Within RPBE, Si2H6 on clean Ti(0001) (coverage 0.84 per nm², reacted: split into Si2H2 (on Ti) and 4 × H (on Ti), 4 Si-H bonds opened) (remark: the same calculation in r2SCAN+rVV10 missed its lab check; may include a change of the slab's magnetic state; the slab's magnetism is unchecked) is found to have a ΔE_ads, reactive, from the gas phase (exothermic < 0) of -5.89 eV. gaseous Ca(C9H10BN6)2 (C9H10BN6 has SMILES c1cnn([BH-](n2cccn2)n2cccn2)c1) (from the crystal with space group P21/c, 4 formula units per primitive cell, hypothetical packing copied from the Sr analogue) was studied in rev-vdW-DF2, where its net dipole moment equals 0.00 D and its mean distance between bonded calcium and nitrogen atoms equals 2.450 angstrom. Within r2SCAN ΔSCF, an O atom (neighbours Ga at 1.82 Å (which has 4 O), Zn at 1.92 Å (4 O), Zn at 1.94 Å (3 O); 3.19 Å from the defect) at interstitial H (charge -1; as H on metal; nearest metals Zn at 1.6 Å, In at 2.1 Å, Zn at 2.6 Å, Zn at 2.7 Å and Zn at 3.1 Å) in amorphous 3:1:2 indium-gallium-zinc oxide (remark: not checked against measurements; a learned potential made the glass; usually not the lowest form at this charge; without the cell's charged background, about 0.2 eV higher per unit of positive charge) is found to have an O 1s core-level binding energy shift relative to the O average in the defect-free film of 0.07 eV. Within PBEsol, Sr-doped polar orthorhombic ZrO2 (Pca2₁) with Sr on 3.12% of cation sites and charge-compensating vacancies on 1.56% of O sites ((001) film at +3% biaxial strain, one quasi-random Zr31SrO63 cell, single domain, axis 1 the long one and 3 along the polarization as counted from fluorite) (remark: not checked against measurements) is found to have a piezoelectric coefficient e33 of -2.48 C m⁻², a piezoelectric coefficient e31 of -3.89 C m⁻², a piezoelectric coefficient e32 of -2.69 C m⁻², a piezoelectric coefficient e15 of -0.77 C m⁻² and a piezoelectric coefficient e24 of 0.39 C m⁻². Within PBE0-D3(BJ)//ωB97X-D3(BJ), the ZnI + Br⁻ channel of DEA to gaseous ZnBrI (remark: not checked against measurements) is found to have a 0 K thermochemical limit for the reaction of 0.48 eV. Within HISS, oxygen vacancy in amorphous In–Ga–O (In:Ga = 2:1) (180-atom sample no. 2) (remark: a learned potential made the glass; not checked against measurements) is found to have a long-range diffusion barrier relative to the most stable site, q = +2 of 1.35 eV. Within r2SCAN + Boltzmann transport, the Al-terminated θ-CuAl2(110) surface with one F adatom per supercell (cut with its top layer 1.35 Å above the next (Al) layer, termination variant 1, 163 Å² surface cell) (remark: this method missed its lab check on pure metals) is found to have a fraction of drift momentum lost in surface scattering, 1 - p (0 if specular) of 0.484, a Δρ·d per surface, thick-film limit, averaged over current directions of 6.33 μΩ cm nm, a (ρ_film − ρ0)·t/2 for a thick film with two identical surfaces, j ∥ [001] of 5.39 μΩ cm nm, a (ρ_film − ρ0)·t/2 for a thick film with two identical surfaces, j ∥ [1-10] of 7.29 μΩ cm nm, a non-specular (diffuse) scattering cross section per defect of 15.9 Å² and an increase in ρt over the clean surface, normalized to 1 defect per nm² of 2.08 μΩ cm nm. Within HSE06+rVV10 on r2SCAN+rVV10 geometries, single Zn atom on suspended h-BN monolayer with a tetravacancy centred on one N whose 6 edge atoms are each terminated by one H (remark: the same calculation in r2SCAN+rVV10 missed its lab check) is found to have an E_sheet + E_free atom − E_sheet+atom at the most stable site of 0.18 eV, a saddle-point energy for passing through, measured from the free-atom limit of 1.54 eV, an energy change from an adatom on the pristine sheet to the most stable site of -0.04 eV and a transition-state energy for passing through the sheet, relative to an adatom on the pristine sheet of 1.69 eV. ZrNCl (β form, freestanding monolayer) with Re in place of one Zr atom was studied in HSE06 (remark: r2SCAN+rVV10 and HSE06 give different structures; such sites, shapes and spins missed their lab check), where its d_min(Re–N) in charge state 0 equals 2.07 angstrom and its Bader net charge on rhenium in charge state 0 equals 1.82 e. the gas-phase reaction e + Mo(O2CH)2 → Mo(O2CH) + O2CH⁺ + 2e with rearrangement of the cation was studied in B2GP-PLYP-D3(BJ)//ωB97X-D3(BJ) (remark: not checked against measurements), where its 0 K thermochemical limit for the reaction equals 13.02 eV. an isolated neutral Cl–Nb atom pair (lowest electronic state found, head-on collision, by centre-of-mass energy) was studied in scalar-relativistic LDA (remark: not checked against measurements), where its minimum approach distance at an energy of 1000 eV equals 0.542 angstrom and its minimum approach distance at an energy of 3000 eV equals 0.371 angstrom. gaseous SbOBr (name: bromooxoantimony) was studied in ωB97X-D3(BJ), where its d(Sb–O) equals 1.785 angstrom, its d(Sb–Br) equals 2.490 angstrom and its angle between the Sb–Br and Sb–O bonds equals 104 deg. C-site Fe in β-silicon carbide was studied in r2SCAN, where its number of unpaired electrons (q = +3) equals 3, its number of unpaired electrons (q = +2) equals 2, its number of unpaired electrons (q = +1) equals 1, its number of unpaired electrons (q = 0) equals 0.0, its local magnetic moment on the Fe atom in charge state +3, within its PAW sphere equals 2.38 μB and its local magnetic moment on the Fe atom in charge state +2, within its PAW sphere equals 1.92 μB. Within ωB97M-V//ωB97X-D3(BJ), the gas-phase dissociative ionization e⁻ + Te(iPr)F → Te(iPr) + F⁺ + 2 e⁻ (remark: not checked against measurements; a structure keeps a stray imaginary mode) is found to have a 0 K thermochemical limit for the reaction of 21.00 eV. Within r2SCAN on r2SCAN+rVV10 geometries, a C atom (in C4F5; bonded to 2 F and 2 C; one of 2 alike) of reacted octafluorocyclobutane (split into F (on Ti), C4F5 (on Ti) and 2 × F (on Si and Ti)) on pristine (001) facet of C54-type TiSi2 (coverage 0.64 per nm²) (remark: the thin slab distorts; the surface is metastable, as it has a lower form; other products may be lower) is found to have a ground-state partial charge on C from Bader analysis of 1.23 e, an atoms-in-molecules (AIM) charge on C with the core vacancy present and its charge counted of 0.27 e, a Bader electrons gained by the adsorbate upon core-hole creation (overestimates the charge transfer) of 0.47 and a peak-to-peak variation of the initial-state carbon 1s shift among like atoms of 0.09 eV. Within r2SCAN ΔSCF on r2SCAN+rVV10 geometries, a surface Mo atom (bonded to 10 Mo, and to N of the adsorbate; 0.1 Å above the adsorbate-free surface's top heavy atom; one of 4 alike) beside the adsorbed product of the step Ti(NMe2)4 → Ti(NMe2)3* + NMe2* on adsorbate-free Mo (110) facet (coverage 0.89 per nm²) (remark: its lab check passed, but had no case like this; the product may have lower forms) is found to have a Mo 3d5/2 BE (vs. EF, one-point calibration to experiment) of 227.76 eV, a molybdenum 3d5/2 core-electron binding energy shift (ΔCEBE) from the same level in the substrate of -0.14 eV, a Mo 3d5/2 BE shift from the substrate line (initial-state part only) of -0.03 eV and a final-state contribution to the Mo 3d5/2 core-level shift relative to the substrate peak of -0.11 eV.